Computed values

r2SCAN gives an O vacancy near the interface of amorphous Al2O3 on amorphous In3GaZn2O8 (1.3 Å into the amorphous In3GaZn2O8 from interface 1, total charge 0, reaction: the O vacancy + H2 → 2 H on its cations) (remark: one path at one site in one model; only H's modes are counted, with one too many at the saddle; not checked against measurements) a change in forward barrier height due to zero-point energy, for hydrogen of -0.049 eV, a ΔE_ZPE‡ (forward, D) of -0.035 eV, a ΔZPE of the reverse barrier with hydrogen of -0.047 eV, a ZPE correction to the reverse activation energy (D) of -0.034 eV, a zero-point energy correction to the reaction energy, with hydrogen of -0.002 eV and a zero-point vibrational energy (ZPVE) correction to the energy of reaction, deuterium case of -0.001 eV.
r2SCAN predicts that polar orthorhombic (Pca21) HfO2 with Al on 6.25% of the cation sites and Ta on 6.25% of the cation sites (zero stress, single Hf28Al2Ta2O64 SQS cell, homogeneous polarization switching with polar and spacer layers interchanged) (remark: not checked against measurements) has a polarization reversal barrier of 27.2 meV per formula unit, a total energy change on polarization reversal with the dopant configuration frozen of 9.4 meV per formula unit and a spontaneous polarisation along c, taken as half the switched charge of 46.0 μC/cm2.
transition-state theory on optB88-vdW//r²SCAN+rVV10 gives tetrakis(dimethylamido)hafnium adsorbed on a full inhibitor layer of trichloro(propyl)silane (bound by Si(nPr)Cl3 → SiC3H7Cl2* + Cl*; 2.0 per nm²), less one molecule per cell, on bare Cu(111) (1.48 nm² cell) (remark: not checked against measurements; with estimated vibrations) an Arrhenius activation energy of molecular desorption at 250 °C of 1.43 eV, a common logarithm of k_des in s⁻¹ for the molecularly adsorbed species leaving intact at 150 °C of 2.1, a common logarithm of k_des in s⁻¹ for the molecularly adsorbed species leaving intact at 250 °C of 5.3 and a common logarithm of k_des in s⁻¹ for the molecularly adsorbed species leaving intact at 350 °C of 7.5.
DD-PBE0 on HSE06 geometries gives Cu on Ga's site in β-Ga2O3 (space group C2/m) (charge +1, spin 3/2, on the Ga site with 6 O at a mean 2.00 Å, about Cs symmetry, nucleus: Cu with 6 O at 1.94 to 2.03 Å, part of the defect and with the most spin) (remark: transition-metal guests' couplings missed their lab check; much of the isotropic part may be the PAW potential's error; the orbital term is left out, and may be large) an isotropic ⁶³Cu HFCC of -212 MHz.
ωB97M-V/SMD//B3LYP-D4 with no outer waters gives [CrCl(OH)2(H2O)3] in water (six-coordinate octahedral, total spin 3/2) a Wiberg index W_Cr–Cl of 0.42, a Cr–OH Wiberg bond index (min) of 0.59, a highest Wiberg bond index (WBI) between Cr and a hydroxide ligand of 0.62, a WBI_min(Cr–OH2) of 0.23 and a maximum Cr–OH₂ Wiberg bond index of 0.29.
PBEsol predicts that Ti at the (10-11)[1-210] symmetric tilt grain boundary in hcp Ru (one solute atom per 0.66 nm²) (remark: the same calculation in r2SCAN missed its lab check) has a min E_seg vs. substitutional solute in bulk Ru (E_seg < 0: segregation favored) of -0.27 eV.
transition-state theory on r²SCAN+rVV10 predicts that MoOF4 adsorbed on a full inhibitor layer of butanethiol (bound by BuSH → C4H9S* + ½ H2; 5.6 per nm²) on clean (100) surface of TiN (cell footprint 1.78 nm²) (remark: not checked against measurements; its electronic state is in doubt; the adsorbed precursor is ionized, so this holds only at about one per cell; the reference layer relaxed to a lower form; with estimated vibrations) has an Arrhenius activation energy of molecular desorption at 400 °C of 0.57 eV, a log10 of the prefactor of molecular desorption in s⁻¹ at 400 °C of 15.9, a common logarithm of k_des in s⁻¹ for the molecularly adsorbed species leaving intact at 250 °C of 10.4, a common logarithm of k_des in s⁻¹ for the molecularly adsorbed species leaving intact at 400 °C of 11.6 and a common logarithm of k_des in s⁻¹ for the molecularly adsorbed species leaving intact at 550 °C of 12.4.
CCSD(T)//ωB97X-D3(BJ) gives the gas-phase dissociative electron attachment e⁻ + ZnEt(NHMe) → ZnEt + NHMe⁻ (remark: not checked against measurements) a thermochemical threshold Eth(0 K) of 2.92 eV.
HSE06 ΔSCF on r²SCAN+rVV10 geometries gives a Cl atom (in Cl2HMoO2; bonded to Mo; one of 2 alike) of reacted MoO2Cl2 (split into Cl2MoO (on H and Si) and O (on Si)) on hydrogen-terminated silicon (111) with one hydrogen atom on each outermost silicon atom (adsorbate coverage of 0.87 per nm²) (remark: not checked against measurements; other products may be lower) an EB(Cl 2p3/2) − EB(Cl 2p3/2, Cl bonded to Mo in MoO2Cl2 gas) of -4.51 eV.
ωB97M-V/SMD//B3LYP-D4 predicts that the aqueous cleavage of the Ti-N bond of Ti(OOH)(OH)2-NHTi(OH)3 (a cluster model of titanium nitride in peroxide) by OH⁻ (hydrolytic pathway, 1 M etchant, 3 added explicit waters) (remark: this method missed its lab check; includes the metal's uptake of water; the metal may hold too few waters; forms with a further bridge, which can be much lower, were left out) has a reactant complex (RC) electronic energy relative to infinitely separated reactants of -130.8 kJ mol⁻¹, a relative electronic energy of the Ti–N cleavage transition state (separated reactants as zero) of -113.9 kJ mol⁻¹ and an electronic energy of the post-reaction complex with respect to the separated reactants of -220.4 kJ mol⁻¹.
r²SCAN+rVV10 predicts that the reaction NiCl* + F* → Ni vacancy + NiFCl(g) at a top Ni atom (originally bonded to 5 F) on NiF2 (110) surface (simulation cell with a 1.20 nm² cross-section parallel to the surface) (remark: not checked against measurements; a state may be metastable) has a desorption energy (E_des) of the etch product of 5.07 eV.
PBE0-D3(BJ)//ωB97X-D3(BJ) gives the gas-phase dissociative ionization e⁻ + 4-CF3C6H4NH2 → C6H6N (SMILES Nc1cc[c]cc1) + CF3⁺ + 2 e⁻ (parent molecule: 4-(trifluoromethyl)aniline) a thermochemical threshold Eth(0 K) of 13.77 eV.
r2SCAN predicts that a substitutional Ru impurity at the Ti site (Ru_{Ti}) in anatase TiO2 (space group I41/amd) (remark: the spin is unsure) has a number of unpaired electrons (q = +4) of 0.0, a number of unpaired electrons (q = +3) of 1, a number of unpaired electrons (q = +2) of 2, a number of unpaired electrons (q = +1) of 3, a number of unpaired electrons (q = 0) of 2 and a number of unpaired electrons (q = -1) of 1.
HISS gives a substitutional Ru impurity at the Zr site (Ru_{Zr}) in monoclinic ZrO2 (space group P21/c) (total spin moment of 1 μB in the -3 charge state and 0 μB in the -4 charge state, with a metastable structure in the -4 charge state) (remark: one charge is never the lowest (negative U); it has rearranged away from the named sites; the host also self-traps holes; such values missed their lab check) an emission linewidth at 0 K for hole capture by the -4 charge state of 0.47 eV.
r²SCAN+rVV10 predicts that the reaction O-H* + HfCp2Cl2 → O-Hf(C5H5)Cl2* + CpH (HfCp2Cl2 = dichlorobis(cyclopentadienyl)hafnium) at a full inhibitor layer of acetic acid (bound by AcOH + OH* → C2H3O2* + H2O; 3.4 per nm²) on amorphous SiO2 with 4.1 OH/nm² (cell footprint 1.45 nm²) (remark: not checked against measurements; a spectator ligand has slipped on or left its metal; one patch of a glass that a learned potential made; the slab has a lower form) has a saddle-point energy relative to the isolated reactants of 2.53 eV, a reaction barrier from the adsorbed state of 3.47 eV, a shift of the transition-state energy by the inhibitor, inhibited less uninhibited surface, each at its best site of 2.46 eV and a reaction energy with the products still adsorbed, referenced to the separated reactants of 1.33 eV.
r²SCAN-D4/SMD//B3LYP-D4 gives aqueous-phase Si–O bond scission in the SiO2 model cluster Si(OH)F2-OSiH3 by H2O with the assistance of ethylenediamine (EDA) (3 additional explicit water molecules, 1 M etchant, associative pathway, not the lowest path found) (remark: this method missed its lab check) an effective activation Gibbs energy at 25 °C (maximum rise above the lowest preceding minimum, reactants included) of 44.6 kJ mol⁻¹.